Calculated properties

1. [AgCl(OH)]⁻ dissolved in water, linearly coordinated, singlet spin state: B3LYP-D4/C-PCM with 12 explicit outer waters average first-shell Ag–Cl distance 2.383 Å, ⟨r(Ag–OOH)⟩ 2.110 Å, no. of H-bonds donated to outer H₂O 0.00, nHB accepted from outer-shell waters 4